First-principles data

We ran G₀W₀@PBEsol on Mn3GeN in I4/mcm, no. 140 and found that its lifetime of electrons at 2 eV by G0W0 from PBEsol is 2.8 fs, its inelastic mean free path of electrons at 2 eV by G0W0 from PBEsol is 0.6 nm, its inelastic mean free path of electrons at 5 eV by G0W0 from PBEsol is 0.9 nm, its lifetime of holes at 2 eV by G0W0 from PBEsol is 2.8 fs, its inelastic mean free path of holes at 2 eV by G0W0 from PBEsol is 0.5 nm and its ratio of majority to minority electrons' paths at 2 eV by G0W0 from PBEsol is 2.34.
When MgNiGe2O6 in C2/c, no. 15 is calculated with r2SCAN+U (remark: without scattering by spins), the lattice thermal conductivity along a at 300 K by the Boltzmann equation in r2SCAN+U is 11.45 W/(m K), the lattice thermal conductivity along b at 300 K by the Boltzmann equation in r2SCAN+U is 10.79 W/(m K), the lattice thermal conductivity along c at 300 K by the Boltzmann equation in r2SCAN+U is 17.69 W/(m K), the lattice thermal conductivity in its best direction at 300 K by the Boltzmann equation in r2SCAN+U is 19.32 W/(m K) and the mean lattice thermal conductivity with one isotope of each element at 300 K by the Boltzmann equation in r2SCAN+U is 13.97 W/(m K).
We ran r2SCAN+U on Ga2UO6 in P-31m, no. 162 and found that its lattice thermal conductivity along a at 300 K by the Boltzmann equation in r2SCAN+U is 12.83 W/(m K), its lattice thermal conductivity along b at 300 K by the Boltzmann equation in r2SCAN+U is 12.83 W/(m K), its lattice thermal conductivity along c at 300 K by the Boltzmann equation in r2SCAN+U is 14.15 W/(m K), its lattice thermal conductivity in its best direction at 300 K by the Boltzmann equation in r2SCAN+U is 14.15 W/(m K), its free path beyond which half of the heat is carried at 300 K by the Boltzmann equation in r2SCAN+U is 59.2 nm and its mean lattice thermal conductivity with one isotope of each element at 300 K by the Boltzmann equation in r2SCAN+U is 13.30 W/(m K).
When Ca2ZnN in Cmcm, no. 63 is calculated with r2SCAN meta-GGA, the density is 3.25 g/cm³, the energy above competing phases is 62 meV/atom, the cohesive energy is 3.27 eV/atom and the states at Fermi level is 0.35 per eV per atom.
When Bi6VO12 in R-3, no. 148 is calculated with r2SCAN meta-GGA, the shear modulus is 26 GPa and the Young's modulus is 70 GPa.
We ran r2SCAN meta-GGA on NdScSb in I4/mmm, no. 139 and found that its ratio of the second-greatest to the greatest of the three principal plasma energies is 1, its share of sunlight that a flat surface absorbs is 56 %, its transmittance of daylight through a film 10 nm thick is 40 %, its plasmonic quality −ε1/ε2 at 633 nm is 0.00, its reflectance at 633 nm is 37 % and its contrast of the reflectance between polarisations at 633 nm is 1 points.
We ran r2SCAN meta-GGA on Ca3Ta4O12 in Im-3m, no. 229 and found that its density is 6.91 g/cm³, its energy above competing phases is 100 meV/atom, its cohesive energy is 6.95 eV/atom and its states at Fermi level is 0.18 per eV per atom.
When the (10-10) surface of La9Co2Pb3 in P-3m1 (no spin) is calculated with r2SCAN meta-GGA, the surface energy is 0.7 J/m².
When BiSbTe3 in R3m, no. 160 is calculated with rev-vdW-DF2, the density is 7.01 g/cm³ and the energy above competing phases is 1 meV/atom.
When the (10-17) surface of BiInTe2 in R-3m, no. 166 is calculated with r2SCAN+rVV10, the surface energy is 0.4 J/m².
When Nd4OS4Cl2 in Cmc2_1, no. 36 is calculated with HSE06 hybrid DFT (remark: 4f levels left out), the calculated band gap is 3.8 eV.
We ran r2SCAN+rVV10 on orthorhombic FeS2 and found that its magnetic moment is 0.0 μB per atom.